Formula, Symmetry, Case, Functional, Remark, Highest zone-center phonon [cm-1]
calcium perrhenate (CaRe2O8), "P-3m1, trigonal", with the lattice vectors of CaMn2O8, DFT (LDA), without LO-TO splitting, 1052